Crystal & System & Method & Remark & Quadrupole interaction constant C_Q of the ⁷¹Ga nucleus [MHz] & Quadrupole asymmetry parameter η \\
\hline
amorphous InGaZnO4 & Ga atom (bonded to 4 O; 3.93 Å from the defect) at an O vacancy holding one H (charge -1; as H on metal; the missing O was bonded to 1 In and 2 Zn; nearest metals Zn at 1.9 Å, In at 2.2 Å, Zn at 2.4 Å, Ga at 3.0 Å and Zn at 3.5 Å) & DFT (r2SCAN) & such values missed their lab check; a learned potential made the glass; metals trap two of the electrons, and in HSE06 such forms are almost never as stable as charge +1; the sign means little, as η is near 1 & -7.2 & 0.94 \\